We ran PET-MAD-S 1.6 (machine-learned potential) on a S_Mo⁰ center in hexagonal NbMo₂SnS₈ in P6̄m2 (36-atom cell, μi = μi(pure element)) (remark: doubtful: it includes the strain energy of another functional's geometry) and found that its defect formation energy is 5.93 eV.
When a V_C⁰ center (site 1 of 2) in orthorhombic Nb₄C₃N in Fmm2 (24-atom cell, μi = μi(pure element)) is calculated with PBE, the defect formation energy is 0.92 eV.
We ran PBEsol on a V_Pt⁰ center (site 1 of 2) in tetragonal Fe₁₂Pt₃Pd in I4/mmm (32-atom cell, μi = μi(pure element)) and found that its defect formation energy is 2.94 eV.
When a neutral O interstitial in MnB2 in P6/mmm (24-atom cell, Mn-rich) is calculated with PBEsol, the defect formation energy is 3.22 eV.